Compound; Symmetry; Method; Calculated smallest direct gap [eV]
ordered Hf₀.₅Ti₀.₅Se₂; C2/m, no. 12; HISS; 0.802